DFT results

Q: What does r2SCAN+rVV10 give for a Si atom (in C6H15O3Si; bonded to 3 O, and to O of the surface) of the adsorbed product of the step O-H* + Si(OEt)4 → O-Si(OEt)3* + EtOH on am-SiO2 with a surface OH concentration of 4.1 per nm² (areal coverage of 0.69 per square nanometer) (remark: one small patch, and a learned potential made the glass; the surface is metastable, as it has a lower form; the product may have lower forms)?
A: The minimum Si–O bond length is 1.62 Å, the longest Si–O bond length is 1.64 Å, the interatomic distance of the Si-O bond (adsorbate to substrate) is 1.62 Å and the vertical distance above the highest heavy atom of the adsorbate-free surface is 0.2 Å.